Calculated properties

r2SCAN gives ordered SrCuSb0.75As0.25 [I4mm, tetragonal] a volume of 24.9 Å³ per atom. PBEsol gives Co5Pd2 [C2/m] a volume of 11.8 Å³ per atom. GAM predicts that SrSiBi2O8 [P-3] has a volume of 15.0 Å³ per atom. r2SCAN gives ordered ZnSn0.5Si0.5N2 [Pmn2_1, orthorhombic] a volume of 11.8 Å³ per atom. LDA predicts that HfZrMoS6 [P312] has a volume of 18.7 Å³ per atom. rev-vdW-DF2 gives Ga2SeS [P-3m1] a volume of 23.4 Å³ per atom. r2SCAN gives La2Mn2CGe2 [C2/m, monoclinic] a volume of 18.8 Å³ per atom. MACE-MPA-0 (machine-learned potential) predicts that FeNi6Al [P4/mmm, tetragonal] has a volume of 11.2 Å³ per atom.